DFT results

Within LAK on r2SCAN geometries, an O atom (bonded to 1 In, 1 Ga and 1 Zn; 3.56 Å from the defect) at an O vacancy holding one H (charge +1; as H on metal; the missing O was bonded to 1 Ga and 2 Zn; nearest metals Ga at 1.7 Å, Zn at 2.0 Å, Ga at 3.0 Å, Zn at 3.1 Å and Ga at 3.7 Å) in amorphous InGaZnO4 of low density (5.53 g/cm³) (remark: such values missed their lab check; a learned potential made the glass) is found to have a ¹⁷O quadrupolar coupling constant C_Q of 3.56 MHz.